Calculated properties

According to DFT-r2SCAN, ZrVN₂ [R-3m, rhombohedral] has a density of 6.811 g/cm³, a mean distance to the nearest neighbour of 2.159 Å, a lattice constant a of 3.120 Å, a lattice constant c of 14.76 Å and a mean distance from the Zr site to its 6 nearest neighbours of 2.229 Å.
According to DFT-PBE, ordered Ge₀.₅Si₀.₅O₂ [P3, trigonal] (P3 order with 50% unlike pairs) has a density of 2.660 g/cm³, a mean distance to the nearest neighbour of 1.664 Å, a lattice constant a of 5.150 Å and a lattice constant c of 17.91 Å.
At the DFT-PBE level, InGa₃Al₂N₆ [Cm, monoclinic] (-1.5% biaxial strain in the (001) plane) shows a hole mass (harmonic mean over directions) of 0.561 m_e, an energy relative to the unstrained cell of 6.713 meV/atom and a mean in-plane stress, positive in tension of -5.963 GPa.
At the GLLB-SC level, Mg₂Cd₄S₃Se₃ [P3m1, trigonal] (at 6 GPa) shows a hole mass (harmonic mean over directions) of 0.490 m_e.
According to PET-MAD-S 1.6 (machine-learned potential), SnSi₅Ge₆ [C2, monoclinic] (-1% biaxial strain in the (010) plane) has a volume of 22.2 Å³/atom.
According to DFT-r2SCAN, Ge₂Bi₂SeTe₄ [Cm, monoclinic] has a formation energy of -0.13 eV/atom.
According to DFT-PBEsol, a two-dimensional structure of CdSiSeTe₂ (-1% uniaxial strain in its plane, at right angles to a shortest lattice vector) (remark: doubtful) has a work function of 4.72 eV.
According to GLLB-SC, ordered Mo₀.₅W₀.₅S₂ [P-6m2, hexagonal] (+1.6% biaxial strain in the (0001) plane, other dimensions held) has an electron effective mass of 0.68 m_e.
According to rev-vdW-DF2, SbBP2 [P3m1] has a volume of 20.0 Å³/atom.
At the DFT-PBE level, C15 ZrMn₂ [Fd-3m, cubic] shows a magnetic moment of 0.51 μB/atom.
At the DFT-PBEsol level, Ti₃CN₂ [Immm, orthorhombic] (+2.4% biaxial strain in the (010) plane) shows a calculated band gap of 0.00 eV.
At the DFT-HSE06 level, MgNiCr₄O₈ [F-43m, cubic] (+3.6% biaxial strain in the (111) plane) shows a magnetic moment of 1.00 μB/atom.
At the PET-OMat-S+D3(BJ) (machine-learned potential) level, NbAs [I4₁md, tetragonal] (+3% uniaxial strain along [100], other dimensions held) shows a lowest optical phonon at the zone centre (negative if imaginary) of 144.6 cm⁻¹.
At the PBE0 level, YAlN₂ [P3m1, trigonal] shows a calculated smallest direct gap of 4.298 eV.
According to MACE-MPA-0 (machine-learned potential), NaTaS₃ [C2/m, monoclinic] (at 2 GPa) has a volume of 21.4 Å³/atom.
According to DFT-PBEsol, Ti2NbN3 [Immm] (+0.75% biaxial strain in the (001) plane) has a density of states within about 0.2 eV of the Fermi level of 0.410 states/eV per atom, an energy relative to the unstrained cell of 1.645 meV/atom and a mean in-plane stress, positive in tension of 4.291 GPa.